Calculated properties

## GeS2 in the amorphous state, reaction Ge-S + HF → Ge-F + H-S of one molecule with one Ge-S bond, at one 2.25 Å bond picked for a low transition state, with the attacked Ge bonded to 4 S, and the leaving S to 2 Ge at an angle of 104° to the bond
r²SCAN+rVV10 results
remark: a learned potential made the glass; other bonds change too; includes a lasting rearrangement of the glass
ZPE(pre-reaction complex) − ZPE(free molecule) − ZPE(empty glass): 0.04 eV
ZPE-corrected minus uncorrected reaction energy (both measured from the free gas and the empty glass): 0.03 eV

## MgAl2O4 in the amorphous state, reaction Al-O + H2O → Al-OH + H-O of one molecule with one Al-O bond, at one 1.83 Å bond picked for a low transition state, with the attacked Al bonded to 4 O, and the leaving O to 3 Al at angles of 112° and 131° to the bond
r²SCAN+rVV10 results
remark: a learned potential made the glass; other bonds change too; includes a lasting rearrangement of the glass
ZPE(pre-reaction complex) − ZPE(free molecule) − ZPE(empty glass): 0.11 eV
ZPE correction to the TS energy (relative to the gas-phase molecule and the empty glass): 0.05 eV
ZPE-corrected minus uncorrected reaction energy (both measured from the free gas and the empty glass): 0.14 eV

## Si40C44H60 model of a-SiC:H at 42 at% H, reaction Si-C + H2 → Si-H + H-C of one molecule with one Si-C bond, at one 1.94 Å bond picked for a low transition state, with the attacked Si bonded to 3 C and 1 Si, and the leaving C to 1 H and 3 Si at angles of 105°, 111° and 112° to the bond
r²SCAN+rVV10 results
remark: the glass is a bond-switching model
ZPE(pre-reaction complex) − ZPE(free molecule) − ZPE(empty glass): 0.14 eV
ZPE-corrected minus uncorrected reaction energy (both measured from the free gas and the empty glass): 0.29 eV

## p-OSG (SiCOH) with 2 CH3 per 3 Si (cell composition Si27C18O45H54), reaction Si-CH3 + H2O → Si-OH + CH4 of one molecule with one Si-CH3 bond, at one 1.84 Å bond picked as typical, with the attacked Si bonded to 3 O and 1 C, and the leaving C to 3 H and 1 Si at angles of 111°, 111° and 111° to the bond
r²SCAN+rVV10 results
remark: the glass is a bond-switching model
ZPE(pre-reaction complex) − ZPE(free molecule) − ZPE(empty glass): 0.08 eV
ZPE correction to the TS energy (relative to the gas-phase molecule and the empty glass): -0.03 eV
ΔZPE of reaction (free gas + empty glass → reacted glass + gas-phase by-product): 0.03 eV

## amorphous SiOCN with 11% H (modelled as Si40O40N18C10H14), reaction Si-O + NH3 → Si-NH2 + H-O of one molecule with one Si-O bond, at one 1.62 Å bond picked as typical, with the attacked Si bonded to 3 O and 1 N, and the leaving O to 2 Si at an angle of 120° to the bond
r²SCAN+rVV10 results
remark: the glass is a bond-switching model
ZPE(pre-reaction complex) − ZPE(free molecule) − ZPE(empty glass): 0.06 eV

## Si32P4O74 supercell representing PSG with Si/P = 8, reaction P=O + NH3 → P(NH2)-OH of one molecule with one P=O bond, at one 1.46 Å bond picked as typical, with the attacked P bonded to O at 1.46, O at 1.55, O at 1.57 and O at 1.57 Å, and the double bond's O to 1 P
r²SCAN+rVV10 results
remark: the glass is a bond-switching model; other bonds change too
ZPE(pre-reaction complex) − ZPE(free molecule) − ZPE(empty glass): 0.15 eV

## Si2N2O in the amorphous state, reaction Si-O + NH3 → Si-NH2 + H-O of one molecule with one Si-O bond, at one 1.67 Å bond picked for a low product, with the attacked Si bonded to 2 O and 2 N, and the leaving O to 2 Si at an angle of 89° to the bond
r²SCAN+rVV10 results
remark: a learned potential made the glass
ZPE(pre-reaction complex) − ZPE(free molecule) − ZPE(empty glass): 0.18 eV

## a-SiO2 (1 OH per 6 Si, Si36O75H6 supercell), reaction Si-O + H2 → Si-H + H-O of one molecule with one Si-O bond, at one 1.63 Å bond picked for a low transition state, with the attacked Si bonded to 4 O, and the leaving O to 2 Si at an angle of 138° to the bond
r²SCAN+rVV10 results
remark: the glass is a bond-switching model
ZPE(pre-reaction complex) − ZPE(free molecule) − ZPE(empty glass): 0.04 eV
ZPE correction to the TS energy (relative to the gas-phase molecule and the empty glass): 0.10 eV
ZPE-corrected minus uncorrected reaction energy (both measured from the free gas and the empty glass): 0.25 eV

## amorphous SiOₓ with x = 1.5 (modelled as Si44O66), reaction Si-O + H2O → Si-OH + H-O of one molecule with one Si-O bond, at one 1.63 Å bond picked as typical, with the attacked Si bonded to 4 O, and the leaving O to 2 Si at an angle of 156° to the bond
r²SCAN+rVV10 results
remark: the glass is a bond-switching model
ZPE(pre-reaction complex) − ZPE(free molecule) − ZPE(empty glass): 0.08 eV
ZPE correction to the TS energy (relative to the gas-phase molecule and the empty glass): 0.01 eV
ZPE-corrected minus uncorrected reaction energy (both measured from the free gas and the empty glass): 0.08 eV

## Sc2O3 in the amorphous state, reaction Sc-O + H2O → Sc-OH + H-O of one molecule with one Sc-O bond, at one 2.31 Å bond picked as typical, with the attacked Sc bonded to 7 O, and the leaving O to 4 Sc at angles of 90°, 100° and 132° to the bond
r²SCAN+rVV10 results
remark: a learned potential made the glass; other bonds change too
ZPE(pre-reaction complex) − ZPE(free molecule) − ZPE(empty glass): 0.04 eV
ZPE-corrected minus uncorrected reaction energy (both measured from the free gas and the empty glass): 0.16 eV

## Ta2O5 in the amorphous state, reaction Ta-O + H2 → Ta-H + H-O of one molecule with one Ta-O bond, at one 1.92 Å bond picked for a low transition state, with the attacked Ta bonded to 5 O, and the leaving O to 2 Ta at an angle of 132° to the bond
r²SCAN+rVV10 results
remark: a learned potential made the glass
ZPE(pre-reaction complex) − ZPE(free molecule) − ZPE(empty glass): 0.18 eV

## silicon-rich hydrogenated amorphous silicon nitride (SiN:H) with 13% H (modelled as Si52N56H16), reaction Si-Si + H2O → Si-OH + H-Si of one molecule with one Si-Si bond, at one 2.37 Å bond picked for a low product, with the attacked Si bonded to 3 N and 1 Si, and the leaving Si to 3 N and 1 Si at angles of 98°, 98° and 117° to the bond
r²SCAN+rVV10 results
remark: the glass is a bond-switching model
ZPE(pre-reaction complex) − ZPE(free molecule) − ZPE(empty glass): 0.12 eV
ZPE correction to the TS energy (relative to the gas-phase molecule and the empty glass): -0.03 eV
ZPE-corrected minus uncorrected reaction energy (both measured from the free gas and the empty glass): 0.06 eV

## Ga2O3 in the amorphous state, reaction Ga-O + H2O → Ga-OH + H-O of one molecule with one Ga-O bond, at one 1.84 Å bond picked as typical, with the attacked Ga bonded to 4 O, and the leaving O to 3 Ga at angles of 114° and 114° to the bond
r²SCAN+rVV10 results
remark: a learned potential made the glass; other bonds change too
ZPE(pre-reaction complex) − ZPE(free molecule) − ZPE(empty glass): 0.14 eV

## ZrO2 in the amorphous state, reaction Zr-O + H2O → Zr-OH + H-O of one molecule with one Zr-O bond, at one 1.99 Å bond picked for a low transition state, with the attacked Zr bonded to 6 O, and the leaving O to 2 Zr at an angle of 119° to the bond
r²SCAN+rVV10 results
remark: a learned potential made the glass; other bonds change too
ZPE(pre-reaction complex) − ZPE(free molecule) − ZPE(empty glass): 0.10 eV

## borophosphosilicate glass (Si28B6P4O75, B:P:Si = 3:2:14), reaction B-O + NH3 → B-NH2 + H-O of one molecule with one B-O bond, at one 1.38 Å bond picked for a low transition state, with the attacked B bonded to 3 O, and the leaving O to 1 B and 1 P at an angle of 140° to the bond
r²SCAN+rVV10 results
remark: the glass is a bond-switching model
ZPE(pre-reaction complex) − ZPE(free molecule) − ZPE(empty glass): 0.16 eV

## hydrogenated a-SiCN containing 39 atom % H (Si36N22C28H54 supercell), reaction Si-C + HF → Si-F + H-C of one molecule with one Si-C bond, at one 1.85 Å bond picked as typical, with the attacked Si bonded to 1 H, 1 N and 2 C, and the leaving C to 1 H and 3 Si at angles of 106°, 110° and 116° to the bond
r²SCAN+rVV10 results
remark: the glass is a bond-switching model
ZPE(pre-reaction complex) − ZPE(free molecule) − ZPE(empty glass): 0.07 eV
ZPE correction to the TS energy (relative to the gas-phase molecule and the empty glass): -0.04 eV
ZPE-corrected minus uncorrected reaction energy (both measured from the free gas and the empty glass): 0.12 eV

## TiO2 in the amorphous state, reaction Ti-O + H2O → Ti-OH + H-O of one molecule with one Ti-O bond, at one 2.02 Å bond picked as typical, with the attacked Ti bonded to 6 O, and the leaving O to 3 Ti at angles of 101° and 138° to the bond
r²SCAN+rVV10 results
remark: a learned potential made the glass; other bonds change too
ZPE(pre-reaction complex) − ZPE(free molecule) − ZPE(empty glass): 0.10 eV

## Si3N4 in the amorphous state, reaction Si-N + H2 → Si-H + H-N of one molecule with one Si-N bond, at one 1.66 Å bond picked for a low transition state and for a low product, with the attacked Si bonded to 4 N, and the leaving N to 2 Si at an angle of 113° to the bond
r²SCAN+rVV10 results
remark: a learned potential made the glass
ZPE(pre-reaction complex) − ZPE(free molecule) − ZPE(empty glass): 0.24 eV

## FSG (SiOF) with 7 at.% F (modeled as Si36F8O68), reaction Si-O + H2O → Si-OH + H-O of one molecule with one Si-O bond, at one 1.62 Å bond picked as typical, with the attacked Si bonded to 4 O, and the leaving O to 2 Si at an angle of 135° to the bond
r²SCAN+rVV10 results
remark: the glass is a bond-switching model
ZPE(pre-reaction complex) − ZPE(free molecule) − ZPE(empty glass): 0.06 eV
ZPE correction to the TS energy (relative to the gas-phase molecule and the empty glass): -0.01 eV
ZPE-corrected minus uncorrected reaction energy (both measured from the free gas and the empty glass): 0.10 eV

## organosilicate glass (SiCOH) with CH2 as a quarter of its bridges (modelled as Si32C16O48H32), reaction Si-O + H2O → Si-OH + H-O of one molecule with one Si-O bond, at one 1.63 Å bond picked as typical, with the attacked Si bonded to 4 O, and the leaving O to 2 Si at an angle of 144° to the bond
r²SCAN+rVV10 results
remark: the glass is a bond-switching model
ZPE(pre-reaction complex) − ZPE(free molecule) − ZPE(empty glass): 0.06 eV
ZPE-corrected minus uncorrected reaction energy (both measured from the free gas and the empty glass): 0.11 eV

## amorphous hydrogenated silicon with 10 at.% hydrogen content (simulated as H12Si108), reaction Si-Si + H2O → Si-OH + H-Si of one molecule with one Si-Si bond, at one 2.35 Å bond picked as typical, with the attacked Si bonded to 4 Si, and the leaving Si to 4 Si at angles of 98°, 100° and 102° to the bond
r²SCAN+rVV10 results
remark: a learned potential made the glass; some cells of the glass have a lower form
ZPE(pre-reaction complex) − ZPE(free molecule) − ZPE(empty glass): 0.06 eV
ZPE-corrected minus uncorrected reaction energy (both measured from the free gas and the empty glass): 0.00 eV

## Ta3N5 in the amorphous state, reaction Ta-N + H2O → Ta-OH + H-N of one molecule with one Ta-N bond, at one 2.09 Å bond picked as typical, with the attacked Ta bonded to 5 N, and the leaving N to 4 Ta at angles of 97°, 99° and 148° to the bond
r²SCAN+rVV10 results
remark: a learned potential made the glass; other bonds change too
ZPE(pre-reaction complex) − ZPE(free molecule) − ZPE(empty glass): 0.11 eV

## HfAl2O5 in the amorphous state, reaction Al-O + NH3 → Al-NH2 + H-O of one molecule with one Al-O bond, at one 1.85 Å bond picked as typical, with the attacked Al bonded to 5 O, and the leaving O to 3 Al at angles of 100° and 131° to the bond
r²SCAN+rVV10 results
remark: a learned potential made the glass; other bonds change too
ZPE(pre-reaction complex) − ZPE(free molecule) − ZPE(empty glass): 0.16 eV
ZPE-corrected minus uncorrected reaction energy (both measured from the free gas and the empty glass): 0.10 eV

## amorphous InGaZnO4, reaction In-O + H2O → In-OH + H-O of one molecule with one In-O bond, at one 2.09 Å bond picked as typical, with the attacked In bonded to 5 O, and the leaving O to 1 Ga, 1 Zn and 1 In at angles of 102° and 137° to the bond
r²SCAN+rVV10 results
remark: a learned potential made the glass; other bonds change too
ZPE(pre-reaction complex) − ZPE(free molecule) − ZPE(empty glass): 0.12 eV